DFT results

BEEF-vdW on rev-vdW-DF2 geometries predicts that an ordered monolayer of the carboxylic acid C11H5F17O2 (R-COOH → RCOO* + ½ H2, R = 1H,1H,2H,2H-perfluorodecyl) on bare (110)-oriented molybdenum surface (molecular coverage 2.38 nm⁻², 1 per periodic cell) (remark: not checked against measurements; a carboxylate has bent over, and binds through its carbon too) has a grafting energy per molecule from the vapour onto the ungrafted surface (favourable when negative) of -2.67 eV. r2SCAN+rVV10 on rev-vdW-DF2 geometries predicts that an ordered monolayer of the phosphonic acid C12H27O3P (R-PO(OH)2 → RPO3H* + ½ H2, R = dodecyl) on bare (100)-oriented copper surface (molecular coverage 4.51 nm⁻², 2 per periodic cell) (remark: not checked against measurements) has a grafting energy per molecule from the vapour onto the ungrafted surface (favourable when negative) of -3.02 eV and a work function of the unfunctionalized surface of 4.65 eV. rev-vdW-DF2 gives an ordered monolayer of the thiol C11H22S (R-SH → RS* + H*, R = undec-10-enyl, H* on a surface anion) on clean α-Al2O3(0001) surface (molecular coverage 5.11 nm⁻², 1 per periodic cell) (remark: not checked against measurements) a grafting energy per molecule from the vapour onto the ungrafted surface (favourable when negative) of -2.22 eV and a reaction energy per unit area relative to the uncoated surface and gas-phase molecules (negative = favorable) of -11.3 eV/nm².